DFT results

MgO (Fm-3m), C on O's site, charge 0, spin 1, about D3d symmetry, nucleus: Mg with 5 O at 2.04 to 2.14 Å and 1 C at 2.18 Å, 2.18 Å from the atom with the most spin, mean of 6 alike by HSE (remark: the isotropic part lacks core polarization) => magnesium-25 hyperfine interaction along the principal axis of weakest coupling -3.02 MHz, ²⁵Mg HFC principal component A$_{ii}$ (middle in magnitude) -3.13 MHz, largest-magnitude principal value of the ²⁵Mg hyperfine tensor -6.12 MHz